Within optB86b-vdW, TlBSe2S [Cc] is found to have a net spin moment of 0.00 μB per atom.